Within optPBE-vdW, a (010) film of Au5Cu (film thickness ca. 8 Å, Miller–Bravais indices {11-20} in the underlying hexagonal lattice) is found to have a work function of 5.2 eV.
The (1 0 0) surface plane of B2La2N3Ni2Y (I4/mmm) (thickness t = 7.3 Å) was studied in r²SCAN, where its work function equals 2.7 eV.